Calculated properties

FeCo3Si2 in C2/m, C2/m order with 41% unlike pairs by hybrid DFT (HSE06) (remark: doubtful: it includes the strain energy of another functional's geometry) => formation energy per atom -0.2 eV per atom
Ag8Cu in C2/m by PET-OMat-S (machine-learned potential) => formation energy per atom 0.0 eV per atom
ordered TiGa0.75Al0.25 in Pmm2 by DFT (r2SCAN) => formation energy per atom -0.5 eV per atom
AsCaCuF in P4/nmm by DFT (r2SCAN) => formation energy per atom -1.9 eV per atom
BaGeNa2SSe3 in P1 by DFT (r2SCAN) => formation energy per atom -1.3 eV per atom
CGeSn8 in R3m by DFT (r2SCAN) => formation energy per atom 0.4 eV per atom
ScSbSe3 in Cc by DFT (LDA) (remark: doubtful: it includes the strain energy of another functional's geometry) => formation energy per atom -0.9 eV per atom
S3Se3Sn2Zr in Cm by rev-vdW-DF2 => formation energy per atom -0.7 eV per atom
AgAlMo3Ru3 in Pmm2 by MACE-MPA-0 (machine-learned potential) => formation energy per atom 0.1 eV per atom
NPdSSc in P4/mmm by DFT (r2SCAN) => formation energy per atom -0.9 eV per atom
BiSc in Pm-3m by DFT (r2SCAN) => formation energy per atom -0.5 eV per atom
V3PtN in Pm-3m by DFT-PBEsol => formation energy per atom -0.9 eV per atom
LiO6Zr3 in Cm by hybrid DFT (HSE06) (remark: doubtful: it includes the strain energy of another functional's geometry) => formation energy per atom -3.2 eV per atom
Pt4Mn3Fe in I4/mmm by r²SCAN-L (remark: not the ground state; doubtful: it includes the strain energy of another functional's geometry) => formation energy per atom -0.3 eV per atom
CrSb2Se6 in R3 by DFT (LDA) (remark: doubtful: it includes the strain energy of another functional's geometry) => formation energy per atom -0.1 eV per atom
AlLu4Mg3 in P4/mmm by SevenNet-0 (machine-learned potential) => formation energy per atom -0.1 eV per atom
BaSn6 in Cmcm by hybrid DFT (HSE06) => formation energy per atom -0.2 eV per atom
Ba3Bi2S7 in I4/mmm by MACE-MPA-0 (machine-learned potential) => formation energy per atom -1.1 eV per atom
CuIr5 in P4/mmm by SevenNet-l3i5 (machine-learned potential) => formation energy per atom 0.0 eV per atom
Ag3SbO4 in C2/c by WC (remark: doubtful: it includes the strain energy of another functional's geometry) => formation energy per atom -0.5 eV per atom
CuS2Zn in P3m1 by SevenNet-l3i5 (machine-learned potential) => formation energy per atom -0.4 eV per atom
Ag2AlH6Na in Fm-3m by DFT (r2SCAN) => formation energy per atom 0.3 eV per atom
Ag2CuIn2 in I4/mmm by vdW-DF3-opt1 => formation energy per atom 0.1 eV per atom
Cu2Sn2Te3 in P21/c by DFT-PBEsol => formation energy per atom -0.1 eV per atom